Calculated properties

PW91 gives stannic oxide (SnO2) (#154) a formation enthalpy of -1.28 eV per atom. Measurements on SnO2 (rutile, P42/mnm) find a formation enthalpy of -138.8 kcal/mol, or -2.006 eV/atom.